Computed values

[GGA-PBEsol] Ca2Pt3CuAl4 (space group C222), Ga substituting for Al (site 1 of 3), 1 in 12: electronic density of states near the Fermi level (within about 0.4 eV) = 0.507 states/eV per atom
[r²SCAN+SOC] monoclinic indium gold antimonide InAu5Sb2 (space group P2_1/m): electronic density of states near the Fermi level (within about 0.4 eV) = 0.348 states/eV per atom
[TASK] tetragonal As2Ge2HfZr (space group P4mm): electronic density of states near the Fermi level (within about 0.4 eV) = 0.279 states/eV per atom
[r2SCAN meta-GGA] hexagonal Sc-Zr-Al compound Sc2ZrAl6 (space group P6/mmm), neutral V_Zr, 54-site supercell: electronic density of states near the Fermi level (within about 0.4 eV) = 0.356 states/eV per atom
[HSE06 hybrid DFT] trigonal titanium bismuth nitride Ti6Bi2N (space group P-3m1), neutral O_i, 27-site supercell: electronic density of states near the Fermi level (within about 0.4 eV) = 0.680 states/eV per atom
[GGA-PBEsol] MgZrRhCu (space group F-43m), neutral Mg vacancy, 32-atom cell: electronic density of states near the Fermi level (within about 0.4 eV) = 0.715 states/eV per atom
[HSE06 hybrid DFT] MnRuNiGa (space group F-43m): electronic density of states near the Fermi level (within about 0.4 eV) = 0.301 states/eV per atom, spin polarization near the Fermi level = 23.71 %, largest local magnetic moment (spin contribution) = 3.988 μB
[rSCAN] AlC3Ta4 MAX phase: electronic density of states near the Fermi level (within about 0.4 eV) = 0.312 states/eV per atom
[HSE06 hybrid DFT] tetragonal vanadium germanide V7Ge (space group I4/mmm), neutral Ge_V (site 2 of 3), 32-site supercell: electronic density of states near the Fermi level (within about 0.4 eV) = 0.655 states/eV per atom
[GGA-PBEsol] orthorhombic Mn-Au compound Mn2Au3 (space group Fmmm), neutral V_Mn, 30-site supercell: electronic density of states near the Fermi level (within about 0.4 eV) = 0.496 states/eV per atom, spin polarization near the Fermi level = 0.53 %, net spin magnetization integrated over the cell = 4.084 μB, largest local magnetic moment (spin contribution) = 3.942 μB
[GGA-PBEsol] rhombohedral titanium indium nitride Ti2In2N (space group R-3m): electronic density of states near the Fermi level (within about 0.4 eV) = 0.522 states/eV per atom
[GGA-PBEsol] monoclinic Pd-Au-Al compound PdAu2Al6 (space group C2/m): electronic density of states near the Fermi level (within about 0.4 eV) = 0.329 states/eV per atom